First-principles data

Calculations on Ge1 Si3 Sn2 (No. 119) (3 GPa) with DFT-PBEsol yield a volumetric change of -4.005 %.
Calculations on CuPt (P4/mmm) (at 4.5 GPa) with DFT-PBE yield a volumetric change of -2.223 %.
Calculations on Ag5AsBr2 (R-3m) (at 1 GPa) with DFT-PBEsol yield a volumetric change of -2.037 %.
Calculations on SnGeSi6 (P-42m) (at 2 GPa) with DFT-PBE yield a volumetric change of -2.481 %.
With DFT-PBEsol, we obtain for PbRuP2 (R3m) (at 6 GPa) a volumetric change of -6.522 %.
With DFT-PBE, we obtain for Ca1 O6 Pb1 Sn2 (No. 123) (12 GPa) a volumetric change of -6.714 %.
Calculations on Cl2 I1 Li1 (No. 166) (1.5 GPa) with PBE+D3(BJ) yield a volumetric change of -11.09 %.
With DFT-PBE, we obtain for hexagonal cadmium(II) sulfide (3 GPa) a volumetric change of -4.880 %.
Calculations on Si2CSn (R3m) (at 8 GPa) with rev-vdW-DF2 yield a volumetric change of -9.217 %.
Calculations on Li2 Nb1 Os1 S6 (No. 148) (8 GPa) with DFT-PBEsol yield a volumetric change of -9.381 %.
Calculations on Al1 Bi1 O3 (No. 160) (7.5 GPa) with DFT-PBEsol yield a volumetric change of -4.894 %.
With PBE+D3(BJ), we obtain for Mo3 Re1 S8 (No. 187) (3 GPa) a volumetric change of -4.746 %.
Calculations on ordered Mg₀.₅Zn₀.₅O (No. 156) (6 GPa) with DFT-PBEsol yield a volumetric change of -4.094 %.
Calculations on ordered CoGe₀.₂₅Si₀.₇₅ (No. 146) (4.5 GPa) with DFT-PBE yield a volumetric change of -2.087 %.
With DFT-PBEsol, we obtain for La3FeAl2O9 (P4/mmm) (at 12 GPa) a volumetric change of -5.158 %.
With rVV10, we obtain for C3 Ge2 (No. 160) (6 GPa) a volumetric change of -5.671 %.
With DFT-PBEsol, we obtain for Cs1 La1 Mo1 O5 (No. 129) (6 GPa) a volumetric change of -12.64 %.
With DFT-PBE, we obtain for Bi1 K1 Nb2 O6 (No. 123) (10 GPa) a volumetric change of -4.924 %.
With DFT-PBEsol, we obtain for ordered LiTa₀.₅Nb₀.₅O₃ (No. 83) (6 GPa) a volumetric change of -3.533 %.
Calculations on MnCoNi6 (R-3m) (at 4 GPa) with DFT-PBEsol yield a volumetric change of -1.863 %.
With DFT-PBEsol, we obtain for Ge1 Mn1 O6 Sr2 (No. 164) (4.5 GPa) (remark: not the ground state) a volumetric change of -4.282 %.
Calculations on Ag1 Cl6 Cs2 Ga1 (No. 123) (4 GPa) with DFT-PBEsol yield a volumetric change of -9.389 %.
Calculations on ordered InP₀.₂As₀.₄Sb₀.₄ (No. 160) (1 GPa) with DFT-PBE yield a volumetric change of -2.110 %.
With DFT-PBEsol, we obtain for MnRuAs (P-62m) (at 1.5 GPa) a volumetric change of -0.786 %.